Calculated properties

Al2NP [P3m1] by r²SCAN → C44 58.00 GPa
W-Mo-Ni compound WMoNi2 [Pmm2] by GGA-PBEsol (remark: doubtful) → mean carrier speed at the Fermi energy 3.275 10⁵ m/s
In2B3N5 [C2] by GGA-PBE (remark: doubtful: it includes the strain energy of another functional's geometry) → formation enthalpy -0.29 eV per atom
indium gallium phosphide InGaP2 [P-4m2] by MS2 → harmonic average of the effective mass of holes over crystal directions 0.218 mₑ